Simulation summary

| Compound | Symmetry | Theory | Calculated electronic band gap [eV] |
|---|---|---|---|
| PbSn2S3 | Immm | WC | 0.0 |